Simulation summary

DFT-PBEsol run on (111) superlattice composed of the perovskites SrTiO₃ and LaAlO₃, 2 and 2 cation planes in turn, stress-free, space group P1, pseudocubic axes a ≤ b ≤ c, single domain at 0 K and fixed strain (remark: the same calculation in r2SCAN+rVV10 missed its lab check; functionals give different space groups; the cell is polar, so this may be a frozen ferroelectric's response; omits the quantum motion that keeps real SrTiO3 non-polar) finished: dielectric constant perpendicular to the layers from a finite difference between ±1 MV/cm = 46.1, polarization induced by 1 MV/cm (normal to the layers, in the stiffer sense) = 3.89 μC/cm², energy density stored at 1 MV/cm (normal to the layers, in the stiffer sense) = 1.92 J/cm³, polarization induced by 1 MV/cm (normal to the layers, in the softer sense) = 4.09 μC/cm², energy density stored at 1 MV/cm (normal to the layers, in the softer sense) = 2.07 J/cm³
r²SCAN+rVV10//rev-vdW-DF2 run on iodine transfer from adsorbed Ta(NH₂)I₂ to the N-terminated ε-TaN(101̄1) surface to form adsorbed Ta(NH₂)I (remark: the same calculation in rev-vdW-DF2 missed its lab check) finished: Ea from the adsorbed reactant = 0.10 eV